{"compound": "Cu2CdSiS4", "space_group": "I-42m, tetragonal", "system": "mercury atom occupying a cadmium lattice site (Hg_Cd), 1 out of 5", "method": "DD-r2SCANH", "computed largest eigenvalue gap in the neighborhood of the Fermi level [eV]": 2.275, "computed energy gap between occupied and unoccupied states [eV]": 2.275, "measured": "undoped Cu2CdSiS4 (wurtz-stannite, Pmn21): band gap = 2.45 eV (300 K, indirect)"}
{"compound": "CsRbHg2", "space_group": "P-1, triclinic", "method": "r2SCAN+SOC", "DOS near E_F (about ±0.4 eV) [states/eV per atom]": 0.654}
{"compound": "BiIn2Sb3Te9", "space_group": "Cm", "system": "sheet, 2 layers", "method": "rVV10", "cleaving energy [J/m^2]": 0.45}
{"compound": "Mg2CdSe2Te", "space_group": "Cmc2_1, orthorhombic", "method": "GGA-PBEsol", "orientationally averaged effective hole mass (harmonic average) [mₑ]": 0.422, "Hill shear modulus [GPa]": 13.73, "VRH Young's modulus [GPa]": 37.39, "Poisson's ratio (Voigt–Reuss–Hill average)": 0.362, "polycrystalline longitudinal elastic wave velocity v_l [km s⁻¹]": 3.847}
{"compound": "Ga2Al4AsSb5", "space_group": "Pmm2, orthorhombic", "system": "lead atom occupying a gallium lattice site (Pb_Ga), 1 out of 8", "method": "LDA", "remark": "doubtful: it includes the strain energy of another functional's geometry", "substitutional energy [eV]": 1.12}
{"compound": "L12 Ni3Sn", "space_group": "Pm-3m, cubic", "system": "rhodium atom occupying a tin lattice site (Rh_Sn), 1 out of 8", "method": "LDA", "DOS near E_F (about ±0.4 eV) [states/eV per atom]": 1.058}
{"compound": "Mo2WPt6Cu3", "space_group": "Cmmm, orthorhombic", "method": "r²SCAN", "mean atomic volume [Å³ per atom]": 14.3}
{"compound": "Heusler ZrCu2In(110) surface", "system": "film 9.0 angstroms in thickness", "method": "r2SCAN+SOC", "E_vac − E_F [eV]": 4.53}
{"compound": "VPt3(0001) surface", "space_group": "P6_3/mmc, hexagonal", "system": "film 4.5 angstroms in thickness", "method": "HSE06", "remark": "doubtful: it includes the strain energy of another functional's geometry", "surface energy σ [J/m^2]": 1.58}
{"compound": "Rb3O4F", "space_group": "I4/mmm", "system": "(100) surface, 10.1 Å film", "method": "r²SCAN", "E_vac − E_F [eV]": 3.78}
{"compound": "Zr2Br5Cl", "space_group": "Amm2", "method": "r2SCAN+D3(BJ)", "computed largest eigenvalue gap in the neighborhood of the Fermi level [eV]": 1.490, "computed energy gap between occupied and unoccupied states [eV]": 0.366}
{"compound": "MgHgBeS3(11-20) surface", "space_group": "P3m1, trigonal", "system": "film 3.9 angstroms in thickness", "method": "HSE06@PBE", "IP [eV]": 6.61}
{"compound": "Sn2Si9C", "space_group": "P3m1, trigonal", "system": "phosphorus atom occupying a silicon lattice site (P_Si) (site 6 of 9), 1 out of 27", "method": "GGA-PBEsol", "substitutional energy [eV]": 0.31}
{"compound": "Sc2Rh4ZnGe", "space_group": "C2/m, monoclinic", "method": "LDA", "remark": "doubtful: the average over energy may be far from the value at the Fermi level itself, and can even change the other way", "DOS near E_F (about ±0.4 eV) [states/eV per atom]": 0.270}
{"compound": "TiIrZnGa(110) surface", "space_group": "F-43m, cubic", "system": "film 12.9 angstroms in thickness", "method": "r²SCAN", "E_vac − E_F [eV]": 4.52}
{"compound": "SrMg6Ge2", "space_group": "P4/mmm, tetragonal", "system": "gallium atom occupying a germanium lattice site (Ga_Ge), 1 out of 8", "method": "HSE06", "substitutional energy [eV]": 0.23}
{"compound": "Ca2Ta2O7", "space_group": "C2/m", "system": "Nb substituting for Ta, 1 in 6", "method": "GGA-PBEsol", "substitutional energy [eV]": 0.48}
{"compound": "SrLaPt2P2(11-20) surface", "space_group": "P-3m1, trigonal", "system": "film 6.2 angstroms in thickness", "method": "r²SCAN", "surface energy σ [J/m^2]": 1.22}
{"compound": "YScCu", "space_group": "P4/nmm, tetragonal", "method": "GAM", "DOS near E_F (about ±0.2 eV) [states/eV per atom]": 1.215}
{"compound": "LaFe2C2(010) surface", "space_group": "Fddd, orthorhombic", "system": "film 8.5 angstroms in thickness", "method": "r²SCAN", "E_vac − E_F [eV]": 3.16}
{"compound": "RuCo7Ni4", "space_group": "P3m1, trigonal", "system": "silver atom occupying a nickel lattice site (Ag_Ni) (site 4 of 4), x_Ag = 8.33%", "method": "v2-sregTM", "DOS near E_F (about ±0.4 eV) [states/eV per atom]": 1.003, "spin polarization around the Fermi energy [%]": -51.66, "net μ_spin per cell [μ_B]": 40.94, "maximum local spin moment [μ_B]": 1.799}
{"compound": "SrZrPdTe3", "space_group": "P2_1/m, monoclinic", "method": "r²SCAN", "lattice parameter a [Å]": 8.152, "lattice constant b [Å]": 4.179, "length of lattice vector c [Å]": 10.47}
{"compound": "Mg3YCu8", "space_group": "Cm, monoclinic", "method": "r²SCAN", "DOS near E_F (about ±0.4 eV) [states/eV per atom]": 0.442}
{"compound": "Cs2TlMnCl6", "space_group": "Fm-3m, cubic", "method": "PET-OMat-S (machine-learned potential)", "ΔH_f [eV per atom]": -1.62}